According to DFT (r2SCAN), In3Al2P3As2 (space group R3m) (at a pressure of 1.5 GPa) has a V/N of 24.1 A^3/atom. According to DFT (PBEsol), NaMgAs (space group F-43m) has a formation energy of -0.53 eV per atom. According to DFT (r2SCAN), TaV (space group P4/nmm) (superlattice period 2 + 2) (remark: doubtful) has an electron-phonon resistivity at 300 K of 37.8 micro-ohm cm. At the ωB97X level, Ga4TeS3 (space group P3m1) shows a calculated bandgap energy of 5.17 eV.